Ge2NiRu (space group #4), (100)-oriented surface, 9.5 Å thin film by DFT-PBE -> ⟨dNN⟩ 2.431 Å, slab thickness d between the centres of the outermost atoms 8.162 Å, separation of the closest pair of atoms 2.375 Å
Pb4SnSe5 (space group I4/mmm) by DFT-PBE (remark: doubtful: the gap is so narrow that the bands may be crossed or inverted) -> calculated bandgap 0.04 eV
ordered Si0.125Ge0.875 (space group #146) by DFT-r2SCAN -> volume per atom 20.4 Å3/atom
NbW2 (space group Fmmm), (100) surface, 8.0 Å film by DFT-r2SCAN -> calculated bandgap 0.00 eV
BiPbRh (space group #46), (010)-oriented surface, 13.4 Å thin film by rev-vdW-DF2 -> E_vac − EF 4.11 eV
ordered Ta0.5Nb0.5W2.5Mo0.5 (space group #160), neutral W vacancy (V_W) (next to 1 Mo, 1 Nb, 3 Ta and 9 W), 32-atom supercell by DFT-PBEsol -> electronic DOS in a window of about ±0.4 eV centered on the Fermi energy 0.555 states/eV per atom
ordered In0.5Ga0.5AuS3 (space group #1) by PET-MAD-S 1.6 (machine-learned potential) -> enthalpy of formation -0.37 eV per atom
AlBP2 (space group #156), (11-20)-oriented surface, 3.5 Å thin film by PET-OMAD-S (machine-learned potential) -> γ_surf 0.67 J/m²